Simulation summary

1. LiGaGeS4 in I-4: r²SCAN+rVV10 density 3.07 g/cm³, energy above competing phases 0 meV/atom, cohesive energy 3.85 eV/atom
2. Cd₂B₅O₉At·H₂O in P1, no. 1: DFT (r2SCAN) density 5.02 g/cm³
3. CsHIF₇ in P1̄, no. 2: DFT (r2SCAN) density 3.94 g/cm³, cohesive energy 3.06 eV/atom
4. Tl₄GeO₄ in I4₁/a, no. 88: DFT (r2SCAN) density 7.62 g/cm³, energy above competing phases 17 meV/atom
5. Na₃PO₄ in Pmn2₁, no. 31: DFT (r2SCAN) density 2.51 g/cm³, energy above competing phases 13 meV/atom, cohesive energy 4.60 eV/atom; vs measured: Na3PO4 (P-421c): cohesive energy 3550.7 kJ/mol (enthalpy of atomisation at 298.15 K)
6. Au₄HgPbSb₂ in Pm, no. 6: DFT (r2SCAN) density 12.02 g/cm³, energy above competing phases 50 meV/atom, cohesive energy 2.76 eV/atom, states at Fermi level 0.31 per eV per atom
7. B₂O₃ in P4₂/mnm, no. 136: DFT (r2SCAN) density 2.76 g/cm³, cohesive energy 6.64 eV/atom; vs measured: B2O3 (amorphous): density 1.8 g/cm³; B2O3 (phase not stated): cohesive energy 754.43 kcal/mol (single crystal, atomization enthalpy at 298.15 K)
8. YMg₂Cd in F4̄3m, no. 216: DFT-PBEsol density 4.54 g/cm³, states at Fermi level 0.44 per eV per atom